compound	theory	remark	adatom hop rate per path along the easy diffusion direction at 25 °C [s⁻¹]	adatom hop rate per path along the easy diffusion direction at 100 °C [s⁻¹]	adatom hop rate per path along the easy diffusion direction at 250 °C [s⁻¹]	adatom hop rate per path along the easy diffusion direction at 400 °C [s⁻¹]
platinum adatom on magnesium (0001)	transition-state theory on r2SCAN+rVV10	this method missed its lab check on barriers; the search for paths was incomplete; the adatom is metastable, as it's lower once it enters or rearranges the surface; a saddle lies slightly off the traced path; the prefactor is assumed, and may be tenfold off	2.8e+09	1.6e+10	1.3e+11	4.6e+11